Simulation summary

formula  case  method  remark  most stable defect charge state at the valence-band edge of 4H-SiC [e]  stable defect charge in the n-type limit (E$_{F}$ = E$_{CBM}$) of 4H-SiC [e]
interstitial O near the interface of SiO$_{2}$ on the polar faces of 4H-SiC  4.6 Å into the 4H-SiC from interface 1, the Si face, (0001), of 4H-SiC against SiO2, bonded to 1 C + 1 Si at charge 0, bonded to 3 Si at charge -2  hybrid DFT (HSE06)  one site in one model; shallow levels aren't counted  0.00  -2